First-principles data

According to r2SCAN meta-GGA, a SmSnZn(10$\bar{1}$0) slab [P6$_{3}$/mmc] (outermost layer a half-occupied layer of Sm, subsurface ZnSn) has an out-of-plane displacement of outer samarium atoms (positive away from the slab centre) of -0.32 angstrom.
According to r2SCAN meta-GGA, an AsRhV(210) slab [Pnma] (outermost layer As, subsurface V) has an out-of-plane displacement of outer arsenic atoms (positive away from the slab centre) of 0.05 angstrom.
According to r2SCAN+rVV10, the (001) surface of UO2(OH)2 [Cmce] (ending in OH over O) has an out-of-plane displacement of outer hydrogen atoms (positive away from the slab centre) of 0.09 angstrom and an out-of-plane displacement of outer oxygen atoms (positive away from the slab centre) of 0.03 angstrom.
According to r2SCAN meta-GGA, a (100)-oriented surface of purple plague (Al$_{2}$Au) [Fm$\bar{3}$m] (outermost layer a half-occupied layer of Au, subsurface 2 Al) has an out-of-plane displacement of outer gold atoms (positive away from the slab centre) of -0.39 angstrom.
At the r2SCAN meta-GGA level, a CsH$_{2}$NO$_{3}$S(100) slab [P2$_{1}$/c] (outermost layer O, subsurface Cs) shows an out-of-plane displacement of outer oxygen atoms (positive away from the slab centre) of 0.09 angstrom.
At the r2SCAN meta-GGA level, a Ni$_{4}$P$_{16}$V(10$\bar{1}$) slab [C2/c] (outermost layer P, subsurface Ni and 3 P) shows an out-of-plane displacement of outer phosphorus atoms (positive away from the slab centre) of -0.17 angstrom.
According to r2SCAN meta-GGA, the (10-10) surface of EuZnGe [P63/mmc] (ending in half a plane of Eu over ZnGe) has an out-of-plane displacement of outer europium atoms (positive away from the slab centre) of 0.07 angstrom.
According to r2SCAN meta-GGA, a Ca$_{5}$Ge$_{3}$(101) slab [I4/mcm] (outermost layer a half-occupied layer of Ca, subsurface Ca and Ge) has an out-of-plane displacement of outer calcium atoms (positive away from the slab centre) of -0.13 angstrom.
According to r2SCAN meta-GGA, a Ba$_{2}$Cu$_{2}$F$_{12}$Fe(010) slab [P$\bar{1}$] (outermost layer F, subsurface F and BaCuF) has an out-of-plane displacement of outer fluorine atoms (positive away from the slab centre) of -0.07 angstrom.
At the r2SCAN+rVV10 level, the (101) surface of CdBeTe2 [I-42d] (ending in half a plane of Te over Cd) shows an out-of-plane displacement of outer tellurium atoms (positive away from the slab centre) of 0.13 angstrom.
According to r2SCAN meta-GGA, the (001) surface of CsCu5Se3 [Pmma] (ending in Cs over 2 Se) has an out-of-plane displacement of outer cesium atoms (positive away from the slab centre) of -0.45 angstrom.
According to r2SCAN meta-GGA, a NiPTa$_{4}$(100) slab [P4/mcc] (outermost layer a half-occupied layer of P, subsurface Ta) has an out-of-plane displacement of outer phosphorus atoms (positive away from the slab centre) of -0.11 angstrom.
According to r2SCAN+U, a Mg$_{4}$MnO$_{5}$(201) slab [C2/m] (outermost layer a half-occupied layer of O, subsurface Mg and O) has an out-of-plane displacement of outer oxygen atoms (positive away from the slab centre) of 0.08 angstrom.
At the r2SCAN+rVV10 level, a Bi$_{5}$InLa$_{2}$(110) slab [Cmmm] (outermost layer a half-occupied layer of InBi, subsurface Bi) shows an out-of-plane displacement of outer indium atoms (positive away from the slab centre) of -0.40 angstrom and an out-of-plane displacement of outer bismuth atoms (positive away from the slab centre) of -0.13 angstrom.
According to r2SCAN+U, a K$_{2}$Co(HPO$_{3}$)$_{2}$·2H$_{2}$O(001) slab [C2/m] (outermost layer H, subsurface O) has an out-of-plane displacement of outer hydrogen atoms (positive away from the slab centre) of 0.02 angstrom.
According to r2SCAN+rVV10, the (001) surface of CdZnTe2 [P-4m2] (ending in half a plane of Cd over Te) has an out-of-plane displacement of outer cadmium atoms (positive away from the slab centre) of -1.41 angstrom.
According to r2SCAN+rVV10, a C$_{30}$H$_{26}$Cu$_{3}$N$_{4}$O$_{10}$(01$\bar{1}$) slab [P$\bar{1}$] (outermost layer H (out of CH), subsurface H (out of CH$_{2}$), a half-occupied layer of H, C, C (out of CH) and 2 H) has an out-of-plane displacement of outer hydrogen atoms (positive away from the slab centre) of 0.11 angstrom.
At the r2SCAN meta-GGA level, an Ag$_{2}$BaCuO$_{8}$V$_{2}$(010) slab [P$\bar{1}$] (outermost layer O, subsurface O, Ag and AgVO) shows an out-of-plane displacement of outer oxygen atoms (positive away from the slab centre) of -0.61 angstrom.
According to r2SCAN meta-GGA, the (0001) surface of ScInS2 [R-3m] (ending in half a plane of In over S) has an out-of-plane displacement of outer indium atoms (positive away from the slab centre) of -0.42 angstrom.
At the r2SCAN+U level, a Ba$_{3}$Cr$_{2}$MoO$_{9}$(10$\bar{1}$2) slab [P6$_{3}$/mmc] (outermost layer a half-occupied layer of Ba, subsurface BaO$_{2}$) shows an out-of-plane displacement of outer barium atoms (positive away from the slab centre) of -0.06 angstrom.
At the r2SCAN meta-GGA level, the (001) surface of Nd5Ga3 [I4/mcm] (ending in half a plane of Ga over 2 Nd) shows an out-of-plane displacement of outer gallium atoms (positive away from the slab centre) of -0.68 angstrom.
At the r2SCAN+rVV10 level, a PbS$_{4}$Yb$_{2}$(001) slab [Pnma] (outermost layer S, subsurface S and Pb) shows an out-of-plane displacement of outer sulfur atoms (positive away from the slab centre) of 0.04 angstrom.
At the r2SCAN+rVV10 level, an As$_{2}$GeSe$_{4}$(10$\bar{1}$4) slab [R$\bar{3}$m] (outermost layer a half-occupied layer of Ge, subsurface Se) shows an out-of-plane displacement of outer germanium atoms (positive away from the slab centre) of -0.11 angstrom.
At the r2SCAN meta-GGA level, the (001) surface of TiMoN2 [Pmmn] (ending in Mo over 2 N) shows an out-of-plane displacement of outer molybdenum atoms (positive away from the slab centre) of -0.16 angstrom.